First-principles data

At the r²SCAN+rVV10 level, a surface Si atom (bonded to 4 Ni and Si, and to Cl of the adsorbate; level with the adsorbate-free surface's top heavy atom) beside intact adsorbed AlMe2Cl on pristine (010) facet of Pnma NiSi (smallest lattice constant b) (coverage 0.89 per nm²) (remark: the thin slab distorts; the surface is metastable, as it has a lower form; at best metastable, as a reacted form is lower) shows a d_min(Si–Ni) of 2.32 angstrom, a length of the longest silicon–nickel bond of 2.41 angstrom, a length of the Si–Si bond of 2.45 angstrom and a Si–Cl(ads) bond length of 2.23 angstrom.